Simulation summary

## amorphous InGaZnO4, Zn atom (neighbours O at 1.94, 1.96 and 2.01 Å; H at 1.62 Å; nearest metal Zn at 2.99 Å; 1.62 Å from the defect) at interstitial H (charge -1; as H on metal; nearest metals Zn at 1.6 Å, Zn at 1.8 Å, Ga at 2.6 Å, Zn at 2.7 Å and In at 3.2 Å)
LAK on r²SCAN geometries results
remark: such values missed their lab check; a learned potential made the glass; usually not the lowest form at this charge
⁶⁷Zn NQCC (C_Q): 19.8 MHz
EFG asymmetry parameter η: 0.52